DFT results

ScPtSi in Pnma, #62, r2SCAN-relaxed structure, b < a < c; r²SCAN + SOC + Boltzmann transport with a constant relaxation time (remark: the same calculation in r2SCAN missed its lab check on Hall coefficients for a constant mean free path; so anisotropic that a polycrystal's value can lie far from the mean); normal Hall coefficient at 295 K (low field along a, negative for n-type conduction) 5.65 ×10⁻¹⁰ m³/C; ordinary Hall effect (OHE) coefficient in a weak b-axis magnetic field at 295 K (negative for electrons) 0.725 ×10⁻¹⁰ m³/C; low-field ordinary Hall coefficient RH at 295 K for B ∥ c 3.05 ×10⁻¹⁰ m³/C; ordinary Hall effect (OHE) coefficient averaged over orientations at 295 K (weak field, negative for electrons) 3.14 ×10⁻¹⁰ m³/C
adsorbate-free Ru (0001) facet, S atom (bonded to 3 Ru of the surface) of adsorbed atomic S, surface coverage 0.99 nm⁻²; RPBE ΔSCF on r²SCAN+rVV10 geometries; binding energy of the S 2p3/2 photoemission line (zero at the Fermi level, calibrated using one measured line) 161.60 eV
SiClN(CH3)2* -> SiN(CH3)2* + Cl* on PtSi(011) with Si termination, in the b < a < c setting; harmonic transition-state theory on rev-vdW-DF2 (remark: this method missed its lab check on barriers); log10 of the rate constant of the forward reaction in s⁻¹ at 200 °C 5.9; log10 of the rate constant of the forward reaction in s⁻¹ at 300 °C 7.3; log10 of the rate constant of the forward reaction in s⁻¹ at 400 °C 8.3; log10 kb (s⁻¹ per site, unit coverages) at 300 °C 5.0
InGaZnO4 in the amorphous phase, Ga atom (neighbours O at 1.85, 1.86 and 1.97 Å; H at 1.55 Å; nearest metal Ga at 2.99 Å; 1.55 Å from the defect) at interstitial H (charge -1; as H on metal; nearest metals Ga at 1.6 Å, Zn at 2.9 Å, Ga at 3.2 Å, In at 3.2 Å and Ga at 3.3 Å); r2SCAN (remark: such values missed their lab check; a learned potential made the glass; usually not the lowest form at this charge); NQCC C_Q for Ga-71 36.7 MHz; electric field gradient asymmetry parameter 0.44
pristine amorphous Al2O3, MoCl5 adsorbed on a full inhibitor layer of (dimethylamino)trimethylsilane (bound by SiMe3(NMe2) → SiC4H12N* + CH3*; 0.9 per nm²), surface cell area 1.11 nm²; rev-vdW-DF2//r²SCAN+rVV10 (remark: not checked against measurements; includes a rearrangement of the surface; one patch of a glass that a learned potential made); adsorption energy for molecular (undissociated) adsorption, negative if favourable -1.28 eV
Co/Si-terminated CoSi2(110) with adsorbed CH3OH; detailed balance with unit sticking on r²SCAN+rVV10//rev-vdW-DF2 (remark: the same calculation in rev-vdW-DF2 missed its lab check on binding energies); log10(kd/s⁻¹) for desorption at 200 °C 8.5; log10(kd/s⁻¹) for desorption at 300 °C 9.8; log10(kd/s⁻¹) for desorption at 400 °C 10.6
a-SiO2 surface at a coverage of 4.1 OH/nm², band of the antisymmetric deformation of CH3 bonded to Si (4 modes per cell) at the reacting site after the step O-H* + SiMe3Cl → O-SiMe2Cl* + CH4, 1.5 nm² surface cell; PBEsol (remark: such values missed their lab check in r2SCAN+rVV10; one small patch, and a learned potential made the glass; the product may have lower forms); mean harmonic wavenumber weighted by IR intensity 1376 cm^-1
S adatom on a bare Mo(110) slab, coverage of 0.89 nm⁻²; vdW-DF2; shortest interfacial S-Mo bond, adsorbate S to substrate Mo 2.45 Å
CHCHCHCHC(ads) → CHCHCH(ads) + CHC(ads) on mixed-terminated (Al/Ni) NiAl(110); harmonic transition-state theory on optB88-vdW//rev-vdW-DF2 (remark: the same calculation in rev-vdW-DF2 missed its lab check on barriers); log10 of the rate constant of the forward reaction in s⁻¹ at 200 °C -0.6; log10 of the rate constant of the forward reaction in s⁻¹ at 300 °C 1.7; log10 of the rate constant of the forward reaction in s⁻¹ at 400 °C 3.4; log10 kb (s⁻¹ per site, unit coverages) at 300 °C 6.2
gaseous FeH2(CO)2⁺, quartet, rearranged, cation of: dicarbonyldihydridoiron; ωB97X-D3(BJ); Fe Hirshfeld charge 0.53 e; lowest Hirshfeld (stockholder) charge at any one hydrogen centre 0.10 e; highest net charge on an individual hydrogen atom from Hirshfeld population analysis 0.11 e; unpaired spin population on iron from Hirshfeld analysis 3.01; Hirshfeld Nα − Nβ for each H atom 0.00
H-transfer step from adsorbed CH3CCHC to the Rh(111) surface, CH3CCHC* → CH2CCHC* + H*; RPBE//rev-vdW-DF2; activation energy (Ea) relative to the adsorbed reactant state 0.59 eV
Σ = 19 (532)[-111] symmetrical tilt boundary in CsCl-type IrAl; RPBE (remark: not checked against measurements; may depend on the cell's size); work of separation per unit area 2.84 J/m²
polar orthorhombic Hf0.5Zr0.5O2 (space group 29) with a cation-site Ti fraction of 6.25%, (111) film, 0% biaxial strain, Hf15Zr15Ti2O64 SQS cell, single domain, axis 1 = long axis, axis 3 ∥ P (fluorite reference); r²SCAN+rVV10; frozen-ion piezoelectric constant e33 0.65 C m⁻²; e33, ionic part -2.48 C m⁻²; clamped-ion elastic stiffness C33 440 GPa
WC in P-6m2, #187, free-standing 1.75 nm thick (11-20) film, 12 monolayers; PBEsol + non-self-consistent spin-orbit coupling on rescaled r²SCAN geometries (remark: functionals differ widely on its moments); DOS at EF 0.268 states/(eV atom)
TiO2 glass, reaction Ti-O + H2O → Ti-OH + H-O of one molecule with one Ti-O bond, final state, one representative site with initial d(Ti–O) = 1.77 Å and ∠Ti–O–Ti = 155°, attacked Ti neighbors 6 O, leaving O neighbors 2 Ti; r²SCAN+rVV10 (remark: a learned potential made the glass; other bonds change too; the attacked bond doesn't fully break); Ti–O distance (attacked atom to leaving atom) 1.99 Å; interatomic distance from the attacked Ti center to the O of the reacting molecule 1.89 Å; distance d(O–H) between the molecule's O and the H being transferred 3.38 Å; O(leaving)–H(transferred) distance 0.98 Å
Ir-on-Ir(111) thermal ALD with Ir[MeC(NMe)2](CO)2 and NH3 half-cycles, doses: 10 Pa for 2 s then 100 Pa for 10 s, with 5 s purges, Me-amd: N,N'-dimethylacetamidinate; a mean-field microkinetic model on optB88-vdW//rev-vdW-DF2 (worse than guessing on published processes) (remark: this model missed its lab check; the model has no sink for the precursor's carbon, so any that stays limits growth; no sign that the precursor is stable; near this end, growth that counts as self-limited may still rise with the dose); highest temperature of the ALD window, scanned from 50 to 400 °C 275 °C